DFT results

CsCl-type CdSr by PBEsol with the coupling to phonons → Sommerfeld constant γ 4.54 mJ/(mol K²)